Computed values

compound & symmetry & method & result \\
\hline
BrFRb & I4/mmm & DFT-LDA & electron effective mass 0.93 m_e \\
C$_4$CoMgN$_4$Se$_4$ & I$\bar{4}$ & GGA-PBEsol & enthalpy of formation 0.2 eV per atom \\